DFT results

Formula; Symmetry; System; Functional; Remark; Result
aluminium nitride; P63mc; ordered Y-for-Al substitution (1 per 6 Al sites), wurtzite-type, uncharged Al5YN6 cell in space group P31m, [0001] tensile loading with all other stresses relaxed to zero; RPBE; -; "true stress in tension at 1% strain 2.50 GPa; true stress in tension at 2.5% strain 6.29 GPa; true stress in tension at 5% strain 12.5 GPa; true stress in tension at 7.5% strain 18.3 GPa; true stress in tension at 10% strain 23.3 GPa; true stress in tension at 12.5% strain 26.7 GPa"
elemental silicon; Fd-3m; ordered B-for-Si substitution (1 per 32 Si sites), neutral Si31B supercell, space group I-43m, uniaxial tension along [111], all other stress components relaxed; PBEsol; -; "true stress in tension at 15% strain 20.0 GPa; true stress in tension at 17.5% strain 21.1 GPa; true stress in tension at 18.7% strain 21.2 GPa; true stress in tension at 20% strain 21.1 GPa; true stress in tension at 22.5% strain 20.6 GPa"
gallium mononitride; P63mc; wurtzite, [2-1-10] tension under constant 2 GPa hydrostatic tensile stress, other stress components relaxed, stress and strain relative to the hydrostatic state; PBEsol; -; "true stress in tension at 15% strain 30.0 GPa; true stress in tension at 17.5% strain 32.5 GPa; true stress in tension at 20% strain 34.3 GPa; true stress in tension at 22.5% strain 35.6 GPa; true stress in tension at 25% strain 36.1 GPa; true stress in tension at 26.4% strain 36.0 GPa"
cobalt disilicide; Fm-3m; CaF2-type, uniaxial tensile stress along [111] superimposed on a fixed hydrostatic pressure of 4 GPa, other stresses relaxed, stress and strain measured from the pressurized state; r2SCAN; the structure may change to another form before the highest stress; "true stress in tension at 9.4% strain 14.5 GPa; true stress in tension at 10% strain 14.4 GPa; true stress in tension at 12.5% strain 18.5 GPa; true stress in tension at 15% strain 23.5 GPa; true stress in tension at 17.5% strain 27.8 GPa; true stress in tension at 20% strain 31.6 GPa"
GaAs; F-43m; in tension along [210], other stresses relaxed; RPBE; -; "true stress in tension at 30% strain 11.5 GPa; true stress in tension at 32.5% strain 11.2 GPa"